trigonal N$_3$Y$_2$Zr (P-3m1, No. 164) was studied in r2SCAN, where its elastic shear modulus equals 147 GPa and its E equals 354 GPa. trigonal Ca$_3$Pb$_6$ThTl$_2$ (P-3m1, No. 164) was studied in r2SCAN+rVV10, where its volume equals 30.8 Å3/atom.